Computed values

## Co4GaS8 [#216]
r²SCAN results
remark: the magnetic order is undecided
net moment: 0.1 μB per atom

## ZnMoO4 [P63mc]
r²SCAN results
net moment: 0.0 μB per atom

## AsCrS [#31]
r²SCAN results
net moment: 1.0 μB per atom

## Li2MnO8V3 [#146]
r²SCAN+U results
net moment: 0.0 μB per atom

## CoO2Rb [#29]
r²SCAN+U results
net moment: 0.0 μB per atom

## GaMn2Pt [#139]
r²SCAN results
net moment: 0.0 μB per atom

## Ca2GePd4Sb [#31]
r²SCAN results
net moment: 0.0 μB per atom

## BeP2O6 (beryllium polyphosphate) [#72]
PBE0 results
net moment: 0.0 μB per atom

## Ir2VZn [#225]
GGA-PBE results
net moment: 0.2 μB per atom

## FeGe2LaMn [#119]
r²SCAN results
net moment: 0.0 μB per atom

## Mg2O6OsSc [#12]
r²SCAN results
net moment: 0.0 μB per atom

## GeLi2O6Te [#5]
r²SCAN results
net moment: 0.0 μB per atom